Computed values

Calculations on gaseous TaEt3 with ωB97M(2)//PBE0-D3(BJ) (remark: a ground state's spin is unsure) yield an energy of the triplet relative to the singlet of 12.7 kJ/mol.
Calculations on gaseous RuO2(OSi(OH)3)2 with r2SCAN-D4//ωB97X-D3(BJ) yield an energy of the triplet relative to the singlet of 7.8 kJ/mol.
Calculations on gaseous HfMe2 with ωB97M-V//PBE0-D3(BJ) yield an energy of the triplet relative to the singlet of 49.7 kJ/mol.
Calculations on gaseous Mo(CH2SiH2CH2SiH2N(CH3)2)(N(CH3)2)3 with PBE0-D3(BJ)//ωB97X-D3(BJ) yield an energy of the triplet relative to the singlet of 6.9 kJ/mol.
Calculations on gaseous Os(PF3)4 with r2SCAN-D4//PBE0-D3(BJ) yield an energy of the triplet relative to the singlet of 26.0 kJ/mol.
Calculations on gaseous [V(NH2)4]2 with ωB97M(2)//PBE0-D3(BJ) (remark: a ground state's spin is unsure) yield an energy of the triplet relative to the singlet of 0.9 kJ/mol.
Calculations on gaseous RhHI2 with r2SCAN-D4//PBE0-D3(BJ) (remark: a ground state's spin is unsure) yield an energy of the triplet relative to the singlet of -5.6 kJ/mol.
Calculations on gaseous RuO(dmbd)(CO)2 (dmbd: 2,3-dimethylbutadiene) with PW6B95-D3(BJ)//ωB97X-D3(BJ) yield an energy of the triplet relative to the singlet of 10.4 kJ/mol.
Calculations on gaseous Ni(NH2NH)Cp with PW6B95-D3(BJ)//ωB97X-D3(BJ) yield an energy of the triplet relative to the singlet of 15.2 kJ/mol.
Calculations on gaseous RuOF2 with ωB97M-V//PBE0-D3(BJ) (remark: a ground state's spin is unsure) yield an energy of the triplet relative to the singlet of 15.3 kJ/mol.
With PW6B95-D3(BJ)//ωB97X-D3(BJ), we obtain for gaseous Rh(C2H5)Cl2 (remark: a ground state's spin is unsure) an energy of the triplet relative to the singlet of 8.5 kJ/mol.
With PBE0-D3(BJ)//ωB97X-D3(BJ), we obtain for gaseous Rh(NH2NH)Cl2 an energy of the triplet relative to the singlet of 23.2 kJ/mol.
Calculations on gaseous PtO(CH3)2 with PBE0-D3(BJ)//ωB97X-D3(BJ) yield an energy of the triplet relative to the singlet of 13.4 kJ/mol.
With PBE0-D3(BJ)//ωB97X-D3(BJ), we obtain for gaseous NiH(OH)Cl2 (remark: spin-contaminated; a species has a lower, rearranged form) an energy of the triplet relative to the singlet of -0.7 kJ/mol.
With PW6B95-D3(BJ)//ωB97X-D3(BJ), we obtain for gaseous MoH2CpI an energy of the triplet relative to the singlet of 37.9 kJ/mol.
With ωB97M(2)//PBE0-D3(BJ), we obtain for gaseous PdI2 an energy of the triplet relative to the singlet of 45.1 kJ/mol.
Calculations on gaseous IrH(acac)(NH2) (acac: acetylacetonate) with PW6B95-D3(BJ)//ωB97X-D3(BJ) yield an energy of the triplet relative to the singlet of 36.9 kJ/mol.
With PBE0-D3(BJ), we obtain for gaseous CoCp(CO)(NCMe) (NCMe: acetonitrile) (remark: a ground state's spin is unsure) an energy of the triplet relative to the singlet of 9.2 kJ/mol.
Calculations on gaseous RhCl3 with ωB97M(2)//PBE0-D3(BJ) (remark: a ground state's spin is unsure) yield an energy of the triplet relative to the singlet of 4.9 kJ/mol and an energy of the quintet relative to the singlet of 41.7 kJ/mol.
With PBE0-D3(BJ), we obtain for gaseous WF4 an energy of the triplet relative to the singlet of 37.0 kJ/mol.
With r2SCAN-D4//PBE0-D3(BJ), we obtain for gaseous YBr an energy of the triplet relative to the singlet of 22.4 kJ/mol.
With ωB97M(2)//PBE0-D3(BJ), we obtain for gaseous Co(dmp)3 (dmp: 3-dimethylaminopropyl) (remark: a ground state's spin is unsure) an energy of the triplet relative to the singlet of 104.9 kJ/mol.
Calculations on gaseous IrH(SiH3)Cl3 with ωB97M-V//ωB97X-D3(BJ) (remark: a ground state's spin is unsure; a species has a lower, rearranged form; strong spin-orbit coupling is left out) yield an energy of the triplet relative to the singlet of 16.5 kJ/mol.
With ωB97M(2)//PBE0-D3(BJ), we obtain for gaseous HfEt2 an energy of the triplet relative to the singlet of 49.8 kJ/mol.